DFT results

S diffusion along the coincidence interface of Cu(111) with N-terminated WC-type TaN(0001) (matched at 4:3 surface cells, rotated by 30°, TaN strained by -0.6% and -0.6%) was studied in RPBE (remark: the same calculation in r2SCAN missed its lab check; an idealized interface), where its activation energy for migration of the S–vacancy pair on Cu sites along [-101] equals 0.64 eV and its activation energy for migration of the S–vacancy pair on Cu sites along [1-21] equals 0.64 eV.
Within RPBE+D4, S diffusion along the coincidence interface of Cu(111) with two sheets of graphene (matched at 12:13 surface cells, rotated by 16.1°, graphene strained by -1.5% and -1.5%) (remark: the same calculation in r2SCAN missed its lab check; an idealized interface) is found to have an activation energy for migration of the S–vacancy pair on Cu sites along [-101] of 0.65 eV, an activation energy for migration of the S–vacancy pair on Cu sites along [1-21] of 0.65 eV, an energy barrier for S interstitial or interstitialcy migration along [-101] of 0.18 eV and an energy barrier for S interstitial or interstitialcy migration along [1-21] of 0.18 eV.